Relaxed structures from a DFT study of Fe on Ga's site at the Sb core of the 30° Shockley partial in GaSb (F-43m)

They can include metastable forms and reference structures, such as a clean host or a free molecule. Learned potentials proposed many of the starting structures, and made any amorphous part.

The defect in the dipole's cell (FeGa287Sb288, net moment 3.1 μB), relaxed in r2SCAN:
576
Lattice="23.1983 -21.2788 1.0439 21.9976 21.2788 -0.9209 0 0 17.3492" pbc="T T T"
Sb 13.515 10.177 -0.396
Ga 16.04 11.05 -0.255
Ga 31.075 11.067 -0.309
Sb 18.594 6.625 -0.208
Sb 26.127 6.622 -0.167
Ga 21.104 7.503 -0.169
Ga 28.622 7.503 -0.222
Sb 21.082 10.161 -0.181
Sb 28.591 10.155 -0.226
Ga 23.589 11.042 -0.174
Sb 16.07 13.717 -0.223
Ga 26.092 14.587 -0.162
Ga 26.198 3.969 -0.108
Sb 23.592 13.7 -0.134
Ga 18.592 14.594 -0.148
Sb 26.121 17.243 -0.079
Sb 18.66 17.254 -0.056
Ga 23.825 0.428 0.049
Ga 21.182 18.153 -0.028
Sb 13.952 -0.511 0.079
Ga 16.397 0.412 0.051
Ga 14.049 -3.137 0.338
Ga 29.066 -3.097 0.263
Sb 31.693 -7.502 0.431
Sb 34.228 -3.877 0.432
Ga 11.608 -6.816 0.509
Ga 34.211 -6.564 0.532
Sb 11.632 -4.207 0.524
Sb 9.079 -7.581 0.646
Ga 6.609 -3.128 0.782
Ga 36.773 -3.038 0.928
Sb 6.64 -0.454 0.957
Ga 4.21 0.48 1.057
Sb 44.598 -0.458 1.185
Ga 42.123 0.446 1.251
Sb 4.568 3.121 1.306
Sb 36.937 -0.392 1.412
Ga 7.129 3.983 1.369
Sb 7.182 6.646 1.476
Ga 37.318 4.057 1.624
Sb 37.356 6.695 1.663
Ga 9.721 7.492 1.678
Ga 12.256 11.094 1.746
Sb 12.352 3.018 1.8
Sb 34.833 3.219 1.828
Sb 14.805 6.623 1.849
Ga 32.361 7.565 1.802
Sb 32.342 10.203 1.83
Ga 14.852 3.958 1.925
Sb 29.886 6.635 1.937
Ga 17.32 7.508 1.945
Sb 17.308 10.171 1.927
Sb 10.349 -0.681 2.036
Ga 29.947 3.979 2.005
Sb 22.368 6.62 2.009
Ga 24.869 7.5 2.003
Sb 24.839 10.154 1.992
Ga 19.823 11.048 1.984
Ga 27.338 11.035 1.952
Sb 19.839 13.709 2.025
Sb 27.331 13.686 1.987
Ga 22.35 14.594 2.045
Sb 32.522 -0.436 2.13
Sb 19.929 3.086 2.054
Sb 27.462 3.087 2.063
Ga 22.432 3.964 2.071
Sb 22.402 17.252 2.137
Ga 24.909 18.151 2.115
Sb 25.131 -0.455 2.207
Ga 12.742 0.4 2.235
Ga 20.083 0.435 2.235
Ga 27.623 0.433 2.165
Ga 22.768 -17.266 2.349
Sb 17.597 -0.455 2.273
Sb 20.265 -18.167 2.385
Sb 22.837 -14.611 2.433
Ga 25.349 -13.726 2.441
Ga 22.832 -6.641 2.441
Sb 22.77 -3.987 2.369
Ga 17.752 -3.106 2.399
Ga 25.273 -3.108 2.373
Ga 17.851 -13.707 2.498
Sb 17.855 -11.058 2.525
Sb 25.372 -11.067 2.474
Ga 20.354 -10.176 2.476
Ga 27.888 -10.188 2.518
Sb 20.331 -7.523 2.458
Sb 27.879 -7.528 2.492
Ga 15.32 -6.671 2.549
Sb 15.279 -4.025 2.499
Sb 30.354 -3.979 2.475
Ga 32.863 -3.054 2.529
Ga 30.394 -6.64 2.573
Ga 10.339 -3.264 2.632
Sb 32.943 -11.103 2.677
Ga 12.85 -10.218 2.667
Sb 12.835 -7.578 2.699
Sb 35.477 -7.503 2.735
Ga 34.811 0.706 2.665
Ga 7.825 -6.715 2.833
Sb 7.842 -4.075 2.895
Ga 38.009 -6.656 2.978
Ga 8.108 0.443 3.017
Sb 38.066 -3.993 3.07
Ga 40.614 -3.128 3.165
Sb 3.045 -0.459 3.229
Ga 0.575 0.455 3.294
Sb 40.89 -0.472 3.405
Ga 38.423 0.394 3.511
Sb 8.43 3.064 3.529
Sb 38.54 3.086 3.737
Ga 11.005 3.87 3.897
Sb 10.995 6.565 3.881
Ga 36.113 7.561 3.852
Sb 13.516 10.175 3.943
Ga 33.627 4.171 3.988
Sb 33.591 6.778 3.983
Ga 13.513 7.493 3.992
Ga 31.094 11.055 4.026
Sb 16.142 3.083 4.144
Sb 18.593 6.625 4.131
Ga 28.633 7.516 4.112
Sb 28.598 10.167 4.11
Ga 16.037 11.057 4.083
Sb 16.059 13.725 4.119
Sb 23.708 3.085 4.25
Sb 31.209 3.091 4.158
Ga 18.656 3.966 4.205
Ga 26.2 3.967 4.226
Sb 26.138 6.623 4.168
Ga 21.103 7.504 4.169
Sb 21.084 10.163 4.155
Ga 23.591 11.046 4.164
Sb 23.603 13.706 4.201
Ga 18.582 14.594 4.196
Ga 26.108 14.593 4.173
Ga 31.278 0.41 4.309
Sb 18.639 17.254 4.296
Sb 26.158 17.253 4.253
Ga 21.159 18.151 4.318
Sb 21.391 -0.452 4.388
Sb 28.808 -0.455 4.389
Ga 16.291 0.436 4.419
Ga 23.877 0.433 4.368
Sb 23.999 -18.161 4.513
Ga 26.523 -17.262 4.525
Ga 21.511 -3.104 4.53
Sb 13.792 -0.481 4.534
Ga 19.022 -17.271 4.571
Sb 19.086 -14.614 4.649
Sb 26.598 -14.605 4.615
Ga 21.586 -13.724 4.61
Sb 21.602 -11.067 4.642
Ga 24.109 -10.184 4.638
Sb 24.091 -7.527 4.619
Ga 26.601 -6.651 4.645
Ga 19.079 -6.646 4.63
Sb 19.021 -3.993 4.563
Sb 26.545 -3.995 4.565
Ga 29.051 -3.1 4.606
Ga 29.124 -13.727 4.677
Sb 29.159 -11.061 4.7
Ga 16.61 -10.186 4.709
Sb 16.588 -7.54 4.701
Ga 14.014 -3.128 4.654
Sb 14.121 -11.085 4.802
Ga 31.686 -10.182 4.818
Sb 31.699 -7.503 4.765
Sb 34.247 -3.88 4.766
Ga 11.552 -6.651 4.858
Ga 34.219 -6.566 4.865
Sb 11.526 -3.985 4.876
Sb 9.075 -7.576 4.983
Ga 6.671 -3.145 5.11
Ga 36.816 -3.081 5.244
Sb 6.909 -0.478 5.229
Ga 34.898 0.7 5.177
Ga 4.414 0.452 5.347
Sb 44.509 -0.459 5.561
Ga 42.032 0.448 5.641
Sb 4.596 3.111 5.633
Sb 37.182 -0.463 5.695
Ga 7.142 3.979 5.692
Sb 7.192 6.645 5.802
Ga 37.344 4.062 5.921
Sb 37.366 6.699 5.999
Ga 9.727 7.495 6.011
Sb 34.875 3.199 6.078
Ga 12.256 11.097 6.083
Sb 12.318 3.022 6.174
Sb 14.795 6.614 6.194
Ga 32.354 7.576 6.186
Sb 32.341 10.211 6.19
Ga 14.845 3.944 6.281
Ga 29.938 3.984 6.304
Sb 22.374 6.624 6.344
Sb 29.88 6.639 6.276
Ga 17.316 7.502 6.285
Ga 24.875 7.501 6.335
Sb 17.306 10.166 6.261
Sb 24.841 10.156 6.328
Ga 19.823 11.043 6.32
Ga 27.34 11.033 6.291
Sb 27.328 13.684 6.331
Sb 32.746 -0.379 6.411
Sb 19.944 3.09 6.393
Sb 27.455 3.088 6.404
Ga 22.444 3.968 6.408
Sb 19.844 13.704 6.357
Ga 22.355 14.593 6.377
Ga 24.921 18.156 6.439
Ga 20.125 0.44 6.532
Ga 27.575 0.434 6.547
Sb 22.414 17.252 6.462
Sb 17.647 -0.455 6.551
Sb 25.097 -0.458 6.572
Sb 20.248 -18.165 6.728
Ga 22.756 -17.265 6.692
Sb 22.77 -3.989 6.713
Ga 17.758 -3.108 6.721
Ga 25.27 -3.11 6.714
Sb 22.83 -14.608 6.773
Ga 17.859 -13.706 6.833
Ga 25.341 -13.717 6.781
Sb 25.372 -11.059 6.811
Ga 20.356 -10.176 6.818
Sb 20.33 -7.524 6.803
Sb 27.889 -7.516 6.828
Ga 22.831 -6.643 6.783
Sb 15.278 -4.013 6.811
Sb 30.377 -3.956 6.805
Ga 32.892 -3.015 6.85
Ga 12.575 0.417 6.753
Sb 17.859 -11.058 6.869
Ga 27.89 -10.178 6.857
Ga 15.325 -6.665 6.869
Ga 30.408 -6.622 6.903
Sb 32.944 -11.101 7.013
Ga 12.852 -10.222 6.971
Sb 12.842 -7.584 6.969
Sb 35.472 -7.501 7.076
Ga 7.823 -6.722 7.176
Ga 10.314 -3.257 7.154
Ga 38.001 -6.651 7.329
Sb 7.822 -4.083 7.268
Sb 38.045 -3.987 7.438
Ga 40.588 -3.116 7.517
Sb 3.108 -0.452 7.49
Ga 7.944 0.478 7.511
Ga 0.633 0.456 7.571
Sb 10.299 -0.664 7.763
Sb 40.766 -0.452 7.802
Ga 38.279 0.483 7.949
Sb 8.396 3.092 7.886
Sb 38.511 3.143 8.089
Sb 10.984 6.581 8.224
Ga 36.111 7.568 8.188
Ga 10.985 3.892 8.266
Ga 33.642 4.01 8.3
Sb 33.627 6.667 8.309
Ga 13.509 7.5 8.333
Sb 13.516 10.18 8.279
Sb 28.594 10.157 8.449
Ga 16.041 11.052 8.419
Ga 31.077 11.069 8.366
Sb 16.167 3.086 8.487
Sb 31.176 3.121 8.484
Ga 18.669 3.98 8.541
Sb 18.603 6.636 8.469
Sb 26.129 6.624 8.508
Ga 21.113 7.51 8.506
Ga 28.624 7.505 8.453
Sb 21.086 10.167 8.494
Ga 23.592 11.046 8.501
Sb 16.07 13.718 8.451
Sb 23.595 13.704 8.541
Ga 18.593 14.595 8.527
Ga 26.096 14.59 8.512
Ga 31.405 0.477 8.555
Sb 23.707 3.084 8.592
Ga 26.2 3.971 8.566
Sb 26.126 17.246 8.594
Sb 18.66 17.254 8.619
Ga 21.182 18.153 8.648
Sb 21.345 -0.45 8.741
Sb 28.912 -0.446 8.687
Ga 16.466 0.447 8.725
Ga 23.832 0.43 8.722
Sb 24.012 -18.16 8.841
Sb 14.022 -0.477 8.816
Ga 19.018 -17.268 8.918
Ga 26.534 -17.264 8.851
Sb 26.603 -14.606 8.942
Sb 19.006 -3.988 8.903
Sb 26.556 -3.986 8.901
Ga 21.499 -3.103 8.867
Ga 29.067 -3.096 8.937
Sb 19.083 -14.611 8.991
Ga 21.584 -13.723 8.951
Ga 29.129 -13.734 9.008
Sb 21.607 -11.066 8.981
Sb 29.159 -11.066 9.035
Ga 16.597 -10.183 9.046
Ga 24.113 -10.181 8.978
Sb 16.569 -7.531 9.04
Sb 24.1 -7.524 8.956
Ga 19.065 -6.642 8.969
Ga 26.61 -6.643 8.981
Ga 14.044 -3.139 8.99
Sb 14.098 -11.062 9.142
Sb 31.692 -7.499 9.102
Sb 34.227 -3.876 9.106
Ga 31.682 -10.176 9.151
Ga 11.615 -6.819 9.186
Ga 34.211 -6.563 9.204
Sb 11.632 -4.206 9.202
Sb 9.083 -7.578 9.321
Ga 6.616 -3.127 9.456
Ga 36.773 -3.037 9.602
Sb 6.663 -0.45 9.625
Ga 4.224 0.481 9.729
Sb 44.598 -0.459 9.862
Ga 42.122 0.446 9.927
Sb 4.57 3.123 9.98
Sb 36.935 -0.392 10.087
Ga 7.128 3.989 10.052
Sb 7.181 6.653 10.149
Ga 37.317 4.057 10.3
Sb 37.357 6.695 10.339
Ga 9.715 7.515 10.348
Ga 12.256 11.1 10.419
Sb 12.356 3.044 10.499
Sb 34.833 3.219 10.503
Sb 14.809 6.634 10.527
Ga 32.362 7.568 10.477
Sb 32.344 10.208 10.506
Ga 14.863 3.971 10.617
Sb 29.888 6.637 10.612
Ga 17.326 7.515 10.622
Sb 17.311 10.176 10.602
Ga 27.342 11.04 10.626
Sb 10.391 -0.664 10.694
Sb 19.94 3.092 10.736
Sb 27.463 3.088 10.738
Ga 22.441 3.97 10.748
Ga 29.948 3.981 10.68
Sb 22.373 6.625 10.684
Ga 24.874 7.504 10.677
Sb 24.843 10.159 10.667
Ga 19.826 11.052 10.659
Sb 19.842 13.712 10.699
Sb 27.336 13.692 10.662
Ga 22.352 14.596 10.72
Sb 32.521 -0.436 10.805
Ga 27.623 0.434 10.841
Sb 22.406 17.254 10.811
Ga 24.914 18.153 10.79
Sb 25.131 -0.454 10.884
Ga 20.102 0.441 10.908
Ga 22.768 -17.266 11.024
Sb 22.772 -3.986 11.045
Ga 25.274 -3.106 11.048
Sb 17.621 -0.447 10.952
Ga 12.775 0.436 10.952
Sb 20.265 -18.167 11.06
Sb 22.837 -14.611 11.108
Ga 25.349 -13.725 11.117
Sb 25.372 -11.067 11.149
Sb 20.332 -7.522 11.134
Ga 22.833 -6.641 11.116
Sb 30.353 -3.979 11.15
Ga 17.755 -3.101 11.07
Ga 17.851 -13.708 11.173
Sb 17.857 -11.058 11.201
Ga 20.355 -10.175 11.151
Ga 27.888 -10.187 11.193
Sb 27.879 -7.528 11.167
Ga 15.317 -6.651 11.219
Ga 30.394 -6.639 11.247
Sb 15.273 -3.997 11.173
Ga 32.863 -3.054 11.203
Sb 32.94 -11.087 11.347
Ga 12.852 -10.211 11.344
Ga 10.35 -3.25 11.314
Ga 34.81 0.706 11.339
Sb 12.836 -7.568 11.382
Sb 35.477 -7.498 11.409
Ga 7.831 -6.707 11.508
Sb 7.851 -4.066 11.57
Ga 38.01 -6.654 11.652
Sb 38.066 -3.991 11.745
Ga 8.131 0.459 11.685
Ga 40.614 -3.127 11.84
Sb 3.057 -0.458 11.901
Ga 0.583 0.455 11.966
Sb 40.889 -0.472 12.079
Ga 38.422 0.394 12.185
Sb 8.444 3.081 12.201
Sb 38.54 3.086 12.412
Sb 10.989 6.602 12.541
Ga 36.113 7.563 12.527
Ga 11.011 3.923 12.592
Sb 13.518 10.187 12.616
Ga 33.627 4.172 12.663
Sb 33.591 6.779 12.658
Ga 13.514 7.508 12.667
Ga 31.097 11.064 12.701
Sb 16.146 3.087 12.827
Sb 31.209 3.092 12.833
Sb 18.596 6.63 12.808
Sb 26.14 6.626 12.843
Ga 21.106 7.508 12.844
Ga 28.635 7.52 12.787
Sb 21.086 10.166 12.83
Sb 28.601 10.172 12.785
Ga 23.593 11.049 12.838
Ga 16.04 11.062 12.758
Sb 16.061 13.73 12.793
Ga 26.111 14.597 12.848
Sb 23.71 3.087 12.927
Ga 18.655 3.972 12.883
Ga 26.202 3.969 12.902
Sb 23.606 13.708 12.876
Ga 18.584 14.597 12.871
Sb 26.164 17.256 12.927
Ga 23.876 0.434 13.045
Ga 31.277 0.41 12.984
Sb 18.642 17.256 12.971
Ga 21.161 18.152 12.992
Sb 28.807 -0.455 13.065
Sb 21.39 -0.449 13.069
Ga 16.282 0.431 13.078
Sb 24.001 -18.16 13.187
Ga 19.022 -17.272 13.246
Ga 26.525 -17.262 13.201
Sb 19.017 -3.989 13.239
Sb 26.544 -3.995 13.241
Ga 21.508 -3.102 13.203
Sb 19.087 -14.614 13.324
Sb 26.6 -14.605 13.29
Ga 21.587 -13.724 13.285
Sb 21.603 -11.066 13.318
Ga 24.109 -10.183 13.314
Sb 24.091 -7.527 13.294
Ga 26.601 -6.651 13.32
Ga 19.078 -6.641 13.304
Ga 14.018 -3.071 13.33
Ga 29.051 -3.1 13.282
Sb 13.785 -0.421 13.263
Ga 29.126 -13.727 13.355
Sb 29.159 -11.061 13.376
Ga 16.608 -10.179 13.38
Sb 16.585 -7.53 13.371
Sb 31.699 -7.5 13.44
Sb 34.247 -3.879 13.44
Sb 14.121 -11.082 13.477
Ga 31.685 -10.177 13.495
Ga 11.553 -6.621 13.535
Ga 34.22 -6.565 13.539
Sb 11.532 -3.949 13.568
Sb 9.08 -7.565 13.66
Ga 6.678 -3.138 13.786
Ga 36.816 -3.08 13.919
Sb 6.931 -0.475 13.903
Ga 34.898 0.701 13.852
Ga 4.431 0.452 14.019
Sb 44.512 -0.458 14.232
Ga 42.034 0.449 14.314
Sb 4.599 3.111 14.306
Sb 37.182 -0.462 14.37
Ga 7.146 3.972 14.371
Sb 7.196 6.64 14.477
Ga 37.345 4.062 14.595
Sb 37.366 6.699 14.672
Ga 9.728 7.501 14.687
Sb 12.293 2.995 14.789
Sb 34.875 3.199 14.753
Ga 12.256 11.099 14.759
Ga 14.8 3.944 14.943
Sb 14.794 6.617 14.864
Ga 32.354 7.577 14.861
Sb 17.306 10.167 14.936
Sb 32.341 10.214 14.864
Ga 29.938 3.985 14.979
Sb 22.373 6.623 15.019
Sb 29.88 6.64 14.951
Ga 17.312 7.503 14.959
Ga 24.874 7.502 15.01
Sb 24.841 10.156 15.002
Ga 19.823 11.044 14.995
Ga 27.34 11.036 14.966
Sb 19.845 13.705 15.032
Sb 27.33 13.686 15.006
Sb 32.746 -0.379 15.086
Sb 19.939 3.089 15.07
Sb 27.455 3.088 15.079
Ga 22.439 3.967 15.084
Ga 22.355 14.594 15.052
Sb 22.415 17.253 15.137
Ga 24.923 18.157 15.113
Sb 17.63 -0.451 15.229
Sb 25.095 -0.458 15.25
Ga 20.11 0.437 15.211
Ga 27.574 0.433 15.223
Sb 20.249 -18.165 15.403
Ga 22.758 -17.265 15.367
Sb 22.831 -14.608 15.448
Sb 22.766 -3.988 15.388
Ga 17.747 -3.103 15.395
Ga 25.267 -3.109 15.389
Fe 12.514 0.446 15.423
Ga 17.858 -13.704 15.505
Ga 25.343 -13.718 15.456
Sb 17.858 -11.055 15.541
Sb 25.373 -11.059 15.486
Ga 20.355 -10.174 15.492
Ga 27.891 -10.179 15.533
Sb 20.328 -7.521 15.478
Sb 27.889 -7.517 15.503
Ga 15.322 -6.654 15.54
Ga 22.829 -6.642 15.457
Sb 15.267 -4.004 15.486
Sb 30.377 -3.957 15.481
Ga 32.892 -3.015 15.525
Ga 12.851 -10.215 15.644
Sb 12.839 -7.576 15.641
Ga 30.408 -6.623 15.581
Sb 32.943 -11.097 15.689
Sb 35.472 -7.499 15.751
Ga 10.308 -3.204 15.849
Ga 7.824 -6.714 15.851
Sb 7.828 -4.075 15.946
Ga 38.002 -6.65 16.004
Sb 38.046 -3.985 16.113
Ga 40.589 -3.115 16.191
Sb 3.111 -0.451 16.16
Ga 7.962 0.442 16.207
Ga 0.635 0.456 16.242
Sb 10.341 -0.617 16.469
Sb 40.768 -0.451 16.475
Ga 38.28 0.483 16.623
Sb 8.392 3.071 16.56
Sb 38.512 3.143 16.763
Ga 10.987 3.875 16.895
Sb 10.985 6.57 16.894
Ga 36.111 7.568 16.861
Ga 33.642 4.01 16.974
Sb 33.626 6.667 16.983
Ga 13.505 7.497 17.003
Sb 16.139 3.062 17.143
Ga 31.405 0.477 17.229
Sb 31.176 3.121 17.158
Ga 18.641 3.965 17.211
Sb 23.704 3.082 17.266
Sb 21.336 -0.451 17.418
Sb 28.913 -0.447 17.362
Sb 24.013 -18.161 17.515
Ga 26.536 -17.265 17.524
Ga 21.493 -3.104 17.542
Ga 19.019 -17.267 17.592
Sb 26.605 -14.607 17.617
Ga 21.584 -13.723 17.625
Sb 24.099 -7.524 17.63
Ga 19.062 -6.64 17.644
Sb 19 -3.987 17.575
Sb 26.555 -3.986 17.575
Sb 19.082 -14.61 17.664
Ga 29.133 -13.738 17.682
Sb 21.606 -11.065 17.655
Sb 29.161 -11.069 17.71
Ga 16.596 -10.182 17.718
Ga 24.112 -10.181 17.652
Sb 16.567 -7.531 17.71
Ga 26.609 -6.644 17.655
Sb 14.097 -11.062 17.813
Ga 31.684 -10.181 17.831
